According to MACE-MPA-0 (machine-learned potential), BiInO<sub>3</sub>(001) (Pnma) (11.2 Å film) has an E<sub>surf</sub> of 0.72 J/m2.
According to r²SCAN, Cr4SbSe8 (R-3m) has an electronic DOS in a window of about ±0.4 eV centered on the Fermi energy of 0.348 states/eV per atom, a near-E<sub>F</sub> spin polarization of 76.38 % and a largest single-site spin moment (m<sub>max</sub>) of 3.262 μB.
According to r²SCAN, Ni5Pt4 (I4/mmm) has an electronic DOS in a window of about ±0.4 eV centered on the Fermi energy of 1.103 states/eV per atom, a near-E<sub>F</sub> spin polarization of -61.15 % and a largest single-site spin moment (m<sub>max</sub>) of 0.920 μB.
According to HISS, a neutral Ti vacancy defect in Ti<sub>6</sub>Rh<sub>7</sub>Al<sub>16</sub> (Fm-3m) (29-atom cell) has an electronic DOS in a window of about ±0.4 eV centered on the Fermi energy of 0.375 states/eV per atom.
According to EAM (force field), Ag<sub>4</sub>Al<sub>7</sub> (C2/m) has a bulk modulus B<sub>0</sub> of 100 GPa.
According to mBEEF, TiNb<sub>2</sub>N<sub>3</sub> (P-6m2) (remark: doubtful: it includes the strain energy of another functional's geometry) has an E<sub>f</sub> of -1.36 eV atom⁻¹.
At the r²SCAN level, Pt<sub>10</sub>GeSi<sub>4</sub>(110) (C2/m) (10.7 Å film) shows a work function of 5.06 eV.
According to r2SCAN-L, LiY (Cmmm) (remark: doubtful: it includes the strain energy of another functional's geometry) has a mixing enthalpy (reference states: Li and Y, both in space group P63/mmc) of 119.1 meV/atom.